Relaxed structures from a DFT study of a free-standing 3.89 nm thick (010) film of HfSi2 (Cmcm); 26 atomic layers, both faces Si-terminated and cut 2.10 Å above the next Hf layer

They can include metastable forms, forms that only their symmetry keeps from distorting, and reference structures, such as a clean host or a free molecule. Many lattices were held, and may come from another functional.

A film (10 Hf and 22 Si atoms), relaxed in PBEsol:
32
Lattice="3.6376 0 0 0 3.6583 0 0 0 51.5" pbc="T T F"
Si 2.728 0.005 7.678
Si 0.909 1.835 7.684
Hf 0.909 0.006 9.867
Si 2.727 1.835 10.415
Si 0.907 1.836 12.064
Hf 2.726 0.007 12.823
Si 0.907 0.007 14.912
Si 2.726 1.836 14.906
Hf 0.907 1.835 17.011
Si 2.725 0.007 17.717
Si 0.905 0.009 19.308
Hf 2.724 1.837 20.04
Si 2.723 0.009 22.133
Si 0.905 1.838 22.14
Hf 0.904 0.01 24.233
Si 2.723 1.838 24.961
Si 0.904 1.84 26.549
Hf 2.722 0.01 27.277
Si 0.903 0.011 29.377
Si 2.721 1.84 29.37
Hf 0.902 1.841 31.469
Si 2.721 0.011 32.201
Si 0.903 0.013 33.793
Hf 2.722 1.842 34.499
Si 2.722 0.013 36.597
Si 0.902 1.842 36.603
Hf 0.903 0.013 38.685
Si 2.722 1.842 39.448
Si 0.902 1.843 41.095
Hf 2.722 0.014 41.641
Si 0.903 0.014 43.831
Si 2.722 1.843 43.823

A film (10 Hf and 22 Si atoms), relaxed in PBEsol:
32
Lattice="3.6376 0 0 0 3.6583 0 0 0 51.5" pbc="T T F"
Si 2.728 0 7.756
Si 0.909 1.829 7.759
Hf 0.909 0 9.937
Si 2.728 1.829 10.484
Si 0.909 1.829 12.128
Hf 2.728 0 12.88
Si 0.909 0 14.961
Si 2.728 1.829 14.956
Hf 0.909 1.829 17.053
Si 2.728 0 17.747
Si 0.909 0 19.337
Hf 2.728 1.829 20.058
Si 2.728 0 22.145
Si 0.909 1.829 22.152
Hf 0.909 0 24.238
Si 2.728 1.829 24.957
Si 0.909 1.829 26.543
Hf 2.728 0 27.262
Si 2.728 1.829 29.348
Si 0.909 0 29.355
Hf 0.909 1.829 31.442
Si 2.728 0 32.163
Si 0.909 0 33.753
Hf 2.728 1.829 34.447
Si 2.728 0 36.539
Si 0.909 1.829 36.544
Hf 0.909 0 38.62
Si 2.728 1.829 39.372
Si 0.909 1.829 41.016
Hf 2.728 0 41.563
Si 0.909 0 43.744
Si 2.728 1.829 43.741

A film (10 Hf and 22 Si atoms), relaxed in r2SCAN:
32
Lattice="3.6376 0 0 0 3.6583 0 0 0 51.5" pbc="T T F"
Si 2.728 0 7.459
Si 0.909 1.829 7.467
Hf 0.909 0 9.674
Si 2.728 1.829 10.278
Si 0.909 1.829 11.885
Hf 2.728 0 12.688
Si 0.909 0 14.792
Si 2.728 1.829 14.787
Hf 0.909 1.829 16.9
Si 2.728 0 17.661
Si 0.909 0 19.213
Hf 2.728 1.829 19.989
Si 2.728 0 22.09
Si 0.909 1.829 22.101
Hf 0.909 0 24.201
Si 2.728 1.829 24.976
Si 0.909 1.829 26.524
Hf 2.728 0 27.299
Si 0.909 0 29.41
Si 2.728 1.829 29.399
Hf 0.909 1.829 31.511
Si 2.728 0 32.287
Si 0.909 0 33.839
Hf 2.728 1.829 34.6
Si 2.728 0 36.708
Si 0.909 1.829 36.713
Hf 0.909 0 38.812
Si 2.728 1.829 39.615
Si 0.909 1.829 41.222
Hf 2.728 0 41.826
Si 0.909 0 44.041
Si 2.728 1.829 44.033
